Simulation summary

DFT (r2SCAN) gives RuCo6 in No. 12 (+1% biaxial strain in the (100) plane) a magnetization M of 1.76 μB/atom.
MS1 predicts that FeCo2Ni in No. 123 (on the lattice of WCo2Ni) has a magnetization M of 1.80 μB/atom.
HSE03 gives PbCuPt2O6 in No. 65 a magnetization M of 0.10 μB/atom.
DFT (LDA) predicts that Ir12Co2Ni in I4/m has a magnetization M of 0.21 μB/atom.